formula  symmetry  case  theory  cell volume per atom [A^3/atom]
Ba3ZrTi2O9  P4/mmm  -1% biaxial strain in the (001) plane  PET-MAD-S 1.6 (machine-learned potential)  13.3